According to CAM-B3LYP, a magnesium-for-vanadium substitution (Mg_V) in VNbO₅ (space group Pnma, #62) (1 in every 4 substituted) (remark: doubtful: the moment doesn't fit the electron count, so bands are partly filled on this k-mesh) has a computed widest gap near the Fermi level of 2.014 eV, a computed gap between filled and empty levels of 0.000 eV, a net spin moment of the cell of 2 μB and a largest spin moment on one atom of 0.923 μB.

According to vdW-DF, ScNa₂SbSe₂S₂ (space group P2/m, #10) has a volume of 24.6 Å³ per atom.

At the r²SCAN level, Mo₄BSi (110) (space group P4/mcc, #124) (8.1 Å thick layer) shows a work function of 4.17 eV.

At the r2SCAN+rVV10 level, an antimony-for-tellurium substitution (Sb_Te) (next to 4 Cd) in Cd₃PbSe₂Te₂ (space group Cm, #8) (1 in every 8 substituted) shows a computed widest gap near the Fermi level of 1.183 eV and a computed gap between filled and empty levels of 0.000 eV.

At the GGA-PBEsol level, Mn4Pt2CuAg (space group C222) (remark: not the ground state) shows a density of states within about 0.4 eV of the Fermi level of 0.708 states/eV per atom, a spin polarisation near the Fermi level of -18.25 %, a shear modulus (Hill average) of 60.36 GPa, a Young's modulus (Hill average) of 159.6 GPa, a highest zone-centre vibration of the computed cell of 271.2 cm⁻¹ and a largest spin moment on one atom of 3.671 μB.

According to r²SCAN, Ga₂CuBa (001) (space group Cmcm, #63) (10.6 Å thick layer) has a work function of 2.94 eV.

At the rev-vdW-DF2 level, a neutral copper monovacancy (V_Cu) (site 1 of 2) in Cu₂Mg (space group P6₃/mmc, #194) (36-atom supercell) shows a density of states within about 0.4 eV of the Fermi level of 0.369 states/eV per atom.

According to GGA-PBEsol, La₅Ca₃Se₈ (space group R3̄m, #166) has a density of states within about 0.4 eV of the Fermi level of 0.461 states/eV per atom.